DFT results

compound; space group; case; method; remark; Zr 3d initial-state CLS (binding-energy scale, perfect-crystal reference) of one atom at a distance of 2.8 Å from the defect centre [eV]; Zr 3d initial-state CLS (binding-energy scale, perfect-crystal reference) of one atom at a distance of 3.8 Å from the defect centre [eV]; Zr 3d initial-state CLS (binding-energy scale, perfect-crystal reference) of one atom at a distance of 4.3 Å from the defect centre [eV]; Zr 3d initial-state CLS (binding-energy scale, perfect-crystal reference) of one atom at a distance of 5.0 Å from the defect centre [eV]
monoclinic zirconium dioxide; P2_1/c, No. 14; complex formed by a Si dopant on a Zr site and a Ta dopant on a Zr site, charge state -1; r2SCAN; such values missed their lab check, which had only other elements; -0.11; -0.10; -0.37; -0.32